Task: estimate the optB88-vdW result for the (11-20) surface of ZnSiN2 in R3m (4.6 Å film).
Answer: VBM depth below vacuum 5.71 eV